According to binary-encounter-Bethe (BEB) theory on G0W0 levels//ωB97X-D3(BJ), gaseous Mo(EtCp)2 (name: bis(ethylcyclopentadienyl)molybdenum) (remark: not checked against measurements) has an electron-impact ionisation rate coefficient for Maxwellian electrons at kT = 2 eV of 3.8e-15 m³/s, an electron-impact ionisation rate coefficient for Maxwellian electrons at kT = 3 eV of 1.9e-14 m³/s, an electron-impact ionisation rate coefficient for Maxwellian electrons at kT = 5 eV of 8.6e-14 m³/s and an electron-impact ionisation rate coefficient for Maxwellian electrons at kT = 10 eV of 3.6e-13 m³/s.
According to HSE06 on r2SCAN geometries, an O atom (bonded to 3 Ga; 2.83 Å from the defect) at an O vacancy holding two H (charge +2; as one H on metal and a hydroxyl; the missing O was bonded to 3 Ga; nearest metals Ga at 1.8 Å, Ga at 1.8 Å, Ga at 2.5 Å, Ga at 3.3 Å and Ga at 3.4 Å) in amorphous Ga-Zn-O with Ga:Zn = 5:1 (remark: such values missed their lab check; a learned potential made the glass) has a ¹⁷O quadrupolar coupling constant C_Q of 6.55 MHz.
At the harmonic transition-state theory on r2SCAN+rVV10//rev-vdW-DF2 level, the reaction SiBr2Cl2* → SiBrCl2* + Br* on Mo/Si-terminated tetragonal MoSi2(110) (remark: the same calculation in rev-vdW-DF2 missed its lab check on barriers; the saddle has no imaginary mode on a rigid slab; the barrier may be too low, as DFT didn't follow the whole path) shows a log10 of the forward rate constant in s⁻¹ at 200 °C of 9.8, a log10 of the forward rate constant in s⁻¹ at 300 °C of 10.3, a log10 of the forward rate constant in s⁻¹ at 400 °C of 10.6, a log10 of the backward rate constant in site⁻¹ s⁻¹ at 300 °C and unit coverages of 5.3 and a base-10 logarithm of the reactive sticking coefficient at 300 °C of 0.0.
At the r2SCAN-D4//ωB97X-D3(BJ) level, the encounter complex for gas-phase formation of Ti(N(CH₃)₂)Cl₃ and SiH₃CH₃ from Ti(CH₃)Cl₃ and SiH₃N(CH₃)₂ by ligand exchange (S = 0) (remark: not checked against measurements) shows an enthalpy change from the free reactants at 298 K of -28.5 kJ mol⁻¹.